Within HSE06 on r²SCAN geometries, a Ga atom (neighbours O at 1.82, 1.85 and 1.87 Å; nearest metal Zn at 3.04 Å; 1.8 Å from the defect) with the most spin in its sphere at an O vacancy (charge +1; the missing O was bonded to 1 In and 2 Ga; nearest metals Ga at 1.8 Å, Ga at 2.0 Å, In at 2.5 Å, In at 3.2 Å and Ga at 3.7 Å) in amorphous InGaZnO4 (cooled at 3 K/ps) (remark: a learned potential made the glass; this form is never the stable one in HSE06) is found to have a site-projected s spin magnetisation (PAW sphere) of 0.054 electrons, a p-orbital spin population in the atom's PAW sphere of 0.078 electrons and a d-orbital spin population in the atom's PAW sphere of 0.012 electrons.